First-principles data

| formula | space group | theory | theoretical density [g/cc] | decomposition energy (negative if stable) [meV/atom] | cohesive energy E$_c$ [eV per atom] | DOS(E$_F$) [per eV per atom] |
|---|---|---|---|---|---|---|
| Co$_2$NiGe$_2$ | P$\bar{6}$m2 | DFT-r2SCAN | 8.29 | 72 | 4.45 | 0.32 |